DFT results

Q: What does PET-OMat-S (machine-learned potential) give for the yttrium scandium gallium nitride YScGa$_{2}$N$_{4}$ in #10 (in the unit cell of YScAl$_{2}$N$_{4}$)?
A: The shear modulus (Hill average) is 92.38 GPa and the Young's modulus (Hill average) is 244.7 GPa.